Calculated properties

According to PBE+D3(BJ), In4TeSeS2 (space group No. 156) (+1.5% biaxial strain in the (0001) plane) has a lattice parameter along the a axis of 4.097 angstrom, a c lattice constant of 16.32 angstrom, a ρ of 5.109 g/cm³, a ⟨d_NN⟩ of 2.663 angstrom, a distance from sulfur to the closest atom in its first coordination shell of 2.592 angstrom and a distance from sulfur to the furthest atom in its first coordination sphere of 2.593 angstrom.
At the PET-OMat-S (machine-learned potential) level, YPtIn (space group No. 189) shows a formation energy per atom of -1.02 eV atom⁻¹.
At the WC level, Li2PbHfSe4 (space group No. 25) (at 3 GPa) shows a volume of 21.3 Å³/atom.
At the r²SCAN level, IrGe (space group No. 62) (+0.5% biaxial strain in the (001) plane) shows a density of states within about 0.2 eV of the Fermi energy of 0.515 states/eV per atom, a ΔE vs. the undeformed cell of 0.618 meV atom⁻¹ and an average of the two in-plane principal stresses (tension taken as positive) of 1.493 GPa.
At the PBEsol level, K2TaNbO6 (space group No. 225) shows a CBM effective mass of 0.38 m0.
At the PBE level, BaSrTi2Se6 (space group P4/mmm) (at 4 GPa) (remark: doubtful) shows a density of states within about 0.2 eV of the Fermi energy of 0.312 states/eV per atom.
At the PET-MAD-S 1.6+D3(BJ) (machine-learned potential) level, ordered Sc0.75In0.25N (space group No. 12) (C2/m order with 42% unlike pairs) shows an energy difference ΔE with respect to the C2/m arrangement having 46% dissimilar-atom pairs of -6.120 meV atom⁻¹.
At the MS2 level, Na2Cd2CTe (space group No. 25) shows a density of states within about 0.2 eV of the Fermi energy of 0.044 states/eV per atom.
According to PBEsol, nitratine (NaNO3) (space group R-3c) (at 8 GPa) has a lowest zone-center optical phonon frequency (negative if imaginary) of -26.66 cm-1.
According to LDA, TlGaBi2 (space group No. 115) (on the lattice of InGaBi2) (remark: doubtful) has a density of states within about 0.2 eV of the Fermi energy of 0.292 states/eV per atom.
At the PBE level, InAl4P5 (space group R3m) shows a computed energy band gap of 1.17 eV.
At the PET-OMAD-S (machine-learned potential) level, ordered AlAs0.5Sb0.5 (space group No. 160) (+6.75% shear strain between [1-100] and [0001]) (remark: without LO-TO splitting) shows a maximum zone-center phonon frequency (no LO-TO splitting) of 349 cm-1.